Calculated properties

Au2CsSb [P4/nmm] was studied in r2SCAN+rVV10, where its density equals 8.05 g/cm³, its energy above competing phases equals 87 meV/atom and its cohesive energy equals 3.12 eV/atom.

ScMgCuS3 [R3m] was studied in r2SCAN+rVV10, where its density equals 3.53 g/cm³, its energy above competing phases equals 37 meV/atom, its cohesive energy equals 4.76 eV/atom and its states at Fermi level equals 0.10 per eV per atom.

ordered Cs0.5Rb0.5Au [P63/mmc] was studied in GGA-PBE, where its density equals 5.38 g/cm³, its energy above competing phases equals 36 meV/atom and its cohesive energy equals 2.17 eV/atom.

AlNaK2H5 [C2] was studied in r²SCAN, where its density equals 1.66 g/cm³, its energy above competing phases equals 30 meV/atom and its cohesive energy equals 2.29 eV/atom.

Within r²SCAN, CdCa2TeO6 [P21/c] is found to have a density of 5.40 g/cm³, an energy above competing phases of -2 meV/atom and a cohesive energy of 4.64 eV/atom.

WSnSr2O6 [P21/c] was studied in r2SCAN+U, where its density equals 6.51 g/cm³ and its energy above competing phases equals 166 meV/atom.

Sn2PtFeTa2 [R3m] was studied in r²SCAN, where its density equals 12.52 g/cm³, its energy above competing phases equals -36 meV/atom and its cohesive energy equals 5.78 eV/atom.

Na2SiSe3 [Cc] was studied in r²SCAN, where its density equals 3.33 g/cm³, its energy above competing phases equals 31 meV/atom and its cohesive energy equals 3.39 eV/atom.